DFT results

PBEsol run on α-cristobalite SiO2(101) with 4.9 single silanols per nm², band of the bend of CH bonded to two C and Ru (the 2nd highest in wavenumber of 5 such; one mode per cell) at the reacting site before the step O-Ru(C5H5)* + H2O → O-Ru(OH)* + CpH (earlier: RuCp2 binds at O-H and loses Cp as CpH), 1.6 nm² cell (remark: not checked against measurements) finished: infrared intensity (per cell, field normal to the surface) = 0.0 km/mol